First-principles data

With transition-state theory on rev-vdW-DF2//r2SCAN+rVV10, we obtain for the reaction O-H* + Hf(NEtMe)4 → O-Hf(NEtMe)3* + HNEtMe (Hf(NEtMe)4 = tetrakis(ethylmethylamido)hafnium) at a full inhibitor layer of (dimethylamino)trimethylsilane (bound by SiMe3(NMe2) + H* → SiC3H9* + C2H7N; 2.8 per nm²), less one molecule per cell, on a-SiO₂ (4.1 OH/nm²) (lateral cell area 1.45 nm², under 10 Pa of gas) (remark: not checked against measurements; from a constrained structure, not a true saddle; one patch of a glass that a learned potential made; the slab has a lower form; with estimated vibrations) an Arrhenius activation energy for reaction from the adsorbed state (250 °C) of 0.50 eV, a log10 of the rate constant from the adsorbed state in s⁻¹ at 250 °C of 3.9, a lg(k_rev/s⁻¹), T = 250 °C of -0.1 and a lg of the reactive collision probability at the surface at 250 °C of -10.4.